{"formula": "CBr2Se4", "sg": "Pna21", "case": "under 1.5 GPa", "xc": "HSE06+D3(BJ)", "calculated Eg^dir [eV]": 2.160}
{"formula": "CBrN", "sg": "I4mm", "case": "at 4 GPa", "xc": "r2SCAN+D3(BJ)", "calculated energy gap [eV]": 4.28}
{"formula": "PtHf3Se8", "sg": "P-1", "case": "P-1-ordered", "xc": "BEEF-vdW", "remark": "doubtful: the gap is so narrow that the bands may be inverted", "harmonic average of the effective mass of holes over crystal directions [m₀]": 0.288}
{"formula": "C20H17ClN2O4", "sg": "P1", "xc": "rVV10", "remark": "doubtful", "harmonic average of the effective mass of holes over crystal directions [m₀]": 3.886}